{"compound": "monoclinic NpB₂O₆", "space_group": "C2", "method": "r2SCAN+rVV10", "electron mass (along b) [m_e]": 42}
{"compound": "hexagonal Nb₃C₂P", "space_group": "P6₃/mmc", "method": "r2SCAN", "field gradient Vzz (C) [×10²¹ V/m²]": -0.03, "field gradient Vzz (P) [×10²¹ V/m²]": -1.36, "field gradient's asymmetry (P)": 0.00}
{"compound": "tetragonal Li₄TiSe₄", "space_group": "I-42m", "method": "r2SCAN", "electron density of states mass [m_e]": 1.6, "effective density of conduction states at 300 K [per cm³]": 5e+19, "distance to the next conduction band [eV]": 0.06, "hole mass [m_e]": 2.3, "hole density of states mass [m_e]": 4.6, "effective density of valence states at 300 K [per cm³]": 2.5e+20}
{"compound": "monoclinic Y₂Ru₂Zn₃", "space_group": "C2/m", "method": "r2SCAN", "field gradient Vzz (Y) [×10²¹ V/m²]": 6.77, "field gradient's asymmetry (Y)": 0.51, "field gradient Vzz (Ru) [×10²¹ V/m²]": 7.02, "field gradient's asymmetry (Ru)": 0.69, "quadrupole coupling size (Ru) [MHz]": 78.1, "highest NQR line (Ru) [MHz]": 21.8}